According to HSE06-D3(BJ)//r²SCAN+rVV10, the reaction Ru(tmm)(CO)3 → Ru(tmm)(CO)2* + CO (Ru(tmm)(CO)3 = tricarbonyl(trimethylenemethane)ruthenium) at a full inhibitor layer of 3-hexyne (bound by hexyne + H* → C6H11*; 2.5 per nm²) on amorphous HfO2 with 6.7 OH per nm² (1.19 nm² cell) (remark: not checked against measurements; one patch of a glass that a learned potential made; the separated products may be too high) has a reaction energy from the separated reactants to the separated products of 2.15 eV. At the r²SCAN+rVV10//rev-vdW-DF2 level, the Cl-transfer step from adsorbed Al(CH3)2Cl to the Mo(110) surface, Al(CH3)2Cl* → Al(CH3)2* + Cl* (remark: this method puts whole depositions too far uphill) shows a ΔE_rxn (species adsorbed separately) of -0.41 eV. At the RPBE//rev-vdW-DF2 level, the reaction SiH3I* → SiH2I* + H* on Ni/Si-terminated NiSi(111) (remark: not checked against measurements) shows a ΔE_rxn (species adsorbed separately) of -1.20 eV. According to rev-vdW-DF2, CCCCC* dissociation into CCCC* and C* on Rh(211) (remark: not checked against measurements) has a ΔE_rxn (species adsorbed separately) of -0.97 eV. According to HSE06-D3(BJ)//r²SCAN+rVV10, the reaction O-[C6H15Si]* + MoCl5 → O-MoCl4* + [C6H15Si]Cl at a full inhibitor layer of butyl(dimethylamino)dimethylsilane (bound by SiMe2(nBu)(NMe2) + H* → SiC6H15* + C2H7N; 2.1 per nm²) on amorphous SiO2 surface with an OH density of 4.1 nm⁻² (A = 1.45 nm² per cell) (remark: not checked against measurements; one patch of a glass that a learned potential made; the slab has a lower form) has an adsorbed-product state energy with respect to the isolated reactants of 0.53 eV. According to rev-vdW-DF2//r²SCAN+rVV10, the reaction RuO4 → RuO3* + O* (dissociative adsorption) on bare Ru(0001) (1.01 nm² cell) (remark: not checked against measurements) has a reaction energy ΔE, separated reactants → product, at the most favorable site found of -5.28 eV. At the rev-vdW-DF2 level, the elementary step Ti(NH2)(HI)I* → Ti(NH2)I* + HI* on TiN(100) with mixed N/Ti termination (remark: this method puts whole depositions too far uphill) shows a ΔE_rxn (species adsorbed separately) of 0.21 eV. At the optB88-vdW//rev-vdW-DF2 level, the surface reaction CCH2CHC* + O* ⟶ CCHCHC* + OH* on the Ir(111) slab (remark: not checked against measurements) shows a ΔE_rxn (species adsorbed separately) of 0.17 eV. At the rev-vdW-DF2 level, the reaction Al(EtCp)(CH3)* → Al(CH3)* + (EtCp)* on Al-terminated RuAl(100) (remark: this method puts whole depositions too far uphill) shows a ΔE_rxn (species adsorbed separately) of 0.37 eV. At the rev-vdW-DF2 on r²SCAN+rVV10 geometries level, the reaction Mg-O + H2O → Mg-OH + H-O of one molecule with one Mg-O bond in amorphous MgAl2O4 (mean over 3 typical bonds) (remark: the same calculation in r2SCAN+rVV10 missed its lab check on reaction energies; a learned potential made the glass; the search is unsure in glasses with a metal; at some sites the attacked bond doesn't fully break) shows an energy of the product minus that of the free molecule plus the empty glass of 0.92 eV. According to rev-vdW-DF2, scission of PO* to O* + P* on MnP-structured RhSi(011) with Si termination (axes b < a < c) (remark: not checked against measurements) has a ΔE_rxn (species adsorbed separately) of 0.79 eV. According to RPBE//rev-vdW-DF2, the reaction Al(N(CH3)2)2(EtCp)* → Al(N(CH3)2)(EtCp)* + N(CH3)2* on Al/Ni-terminated NiAl(110) (remark: this method puts whole depositions too far uphill) has a ΔE_rxn (species adsorbed separately) of -0.07 eV. According to HSE06-D3(BJ)//r²SCAN+rVV10, the reaction SiH4(g) → SiH3* + H* (dissociative adsorption; SiH3 goes to the Al adatom and H to the Al rest atom) at an adatom and the nearest rest atom (bare Al and bare Al) on clean AlN(0001)-2×2 with Al adatoms (1.00 nm² cell) (remark: not checked against measurements; other bonds change too; the product isn't quite the equation's) has a reaction energy ΔE_r with respect to the isolated reactants of -1.78 eV. According to r²SCAN+rVV10, the reaction AcOH → C2H3O2* + H* (by C-H scission; AcOH = acetic acid) on bare tungsten(110) (A = 1.13 nm² per cell) (remark: not checked against measurements) has a reaction energy before product desorption, relative to the separated reactants, with the surface annealed of -2.24 eV. At the rev-vdW-DF2 level, the reaction Ti(CH3CH(CH2)CH3)(N(CH3)2)2Cl* → Ti(N(CH3)2)2Cl* + CH3CH(CH2)CH3* on Al-terminated Al3Ti(110) (remark: this method puts whole depositions too far uphill) shows a ΔE_rxn (species adsorbed separately) of -0.40 eV. At the optB88-vdW//rev-vdW-DF2 level, Ir(CH2CHCH)(CO)3* → Ir(CO)3* + CH2CHCH* over the Si-terminated (011) facet of IrSi (b < a < c) (remark: this method puts whole depositions too far uphill) shows a ΔE_rxn (species adsorbed separately) of -1.12 eV.